First-principles data

glassy InGaZnO4, Zn atom (bonded to 5 O; 2.40 Å from the defect) at interstitial H (charge -1; as a hydroxyl; nearest metals Zn at 2.4 Å, In at 2.6 Å, In at 2.6 Å, Zn at 2.8 Å and In at 3.2 Å); DFT (r2SCAN) (remark: such values missed their lab check; a learned potential made the glass; it may ionize in a larger cell; metals trap two of the electrons, and in HSE06 such forms are almost never as stable as charge +1; includes a lasting rearrangement of the glass); ⁶⁷Zn NMR quadrupolar coupling parameter C_Q: -14.4 MHz; η (EFG): 0.40